First-principles data

- nickel monosilicide (Pnma), Ni-rich by 0.2 at.%: RPBE + dilute-defect thermodynamics (remark: the same calculation in r2SCAN missed its lab check on diffusion in compounds; a lower path may exist) effective Arrhenius activation energy at 300 °C for vacancy-mechanism diffusion along [010] via V_Ni, vacancy formation included 3.83 eV, effective activation energy for diffusion along b via the Si antisite-vacancy pair at 300 °C (formation + migration) 7.33 eV
- Ni2Si (Pnma), 0.2 at.% excess Si: PBEsol + dilute-defect thermodynamics (remark: the same calculation in r2SCAN missed its lab check on diffusion in compounds) effective Arrhenius activation energy at 300 °C for vacancy-mechanism diffusion along [010] via V_Ni, vacancy formation included 1.16 eV, effective Arrhenius activation energy at 300 °C for vacancy-mechanism diffusion along [010] via V_Si, vacancy formation included 4.66 eV, effective activation energy for diffusion along b via the Ni antisite-vacancy pair at 300 °C (formation + migration) 7.03 eV, effective activation energy for diffusion along b via the Si antisite-vacancy pair at 300 °C (formation + migration) 1.26 eV, apparent activation energy for b-axis diffusion at 300 °C, Ni interstitial mechanism, formation plus migration 4.42 eV, apparent activation energy for b-axis diffusion at 300 °C, Si interstitial mechanism, formation plus migration 3.53 eV